Calculated properties

| Formula | Space group | System | Method | Ionization potential [eV] |
|---|---|---|---|---|
| BaBi2O6 | #162 | (11-20) surface plane, 11.2 Å film | r2SCAN+D4 | 7.2 |
| Mg2ZnO3 | #129 | (001) surface plane, 12.7 Å film | HSE | 5.7 |